WMo2C3 [P-6m2, No. 187] by PET-OMAD-S (machine-learned potential) -> elastic constant C44 229.7 GPa, Poisson's ratio (Hill average) 0.227, longitudinal speed of sound in a polycrystal 7.567 km/s, transverse speed of sound in a polycrystal 4.499 km/s, elastic Debye temperature 683.5 K
WMoTa2S8 [P3m1, No. 156] by rev-vdW-DF2 -> volume 18.6 Å³/atom
Li2CuCl3 [P-3m1, No. 164] by PET-OMat-S (machine-learned potential) (remark: without LO-TO splitting) -> highest zone-center phonon 380 cm-1
Pb2SnTiO6 [P21/c, No. 14] by PBEsol -> lowest optical phonon at the zone centre (negative if imaginary) -167.3 cm⁻¹
SnSeTe, nanosheet, in-plane strain: +2.4%, biaxial by r²SCAN (remark: doubtful) -> ionization potential 5.62 eV
bismuth-II by PBEsol -> lattice constant a 6.934 Å, lattice constant b 6.060 Å, lattice constant c 3.342 Å, density 10.74 g/cm³, mean distance to the nearest neighbour 3.177 Å, β of the conventional cell 113.0 ° [expt.: Bi (native bismuth, R-3m): density 9.8 g/cm³]
AlB2 [P6/mmm], on the lattice of MgB2 by PBEsol -> bulk modulus 120 GPa [expt.: unstrained AlB2 (P6/mmm): bulk modulus 170 GPa]
TaNb2P3 [Amm2, No. 38] by PET-OMat-S (machine-learned potential) -> formation energy -0.97 eV/atom
TiZr2NbSi4 [Pmmm, No. 47] by PBEsol -> volume 16.1 Å³/atom
calcium carbonate [P321, No. 150] by SCAN -> theoretical band gap 5.63 eV
Na3Cr2CoO6 [C2/m] by r²SCAN -> magnetic moment 0.00 μB/atom
gamma-TiCu, uniaxially strained by -0.75% along [110] by EAM (force field) -> energy relative to the unstrained cell 0.246 meV/atom, uniaxial stress, positive in tension -0.789 GPa
ScGaAlN3 [P3m1, No. 156], [1-100]–[11-20] shear strain: +5.4% by LDA -> theoretical band gap 1.00 eV
beta-silicon nitride [P63/m, No. 176], uniaxially strained by +1.2% along [11-20] by PBE -> theoretical smallest direct gap 4.467 eV [expt.: unstrained Si3N4 (c (cubic), Fd-3m): band gap 4.8 eV]
cubic PbZrO3 [Pm-3m] by HSE06 -> theoretical smallest direct gap 3.463 eV
umangite (Cu3Se2), [001]–[110] shear strain: +2.25% by PBEsol (remark: doubtful) -> shear stress 0.554 GPa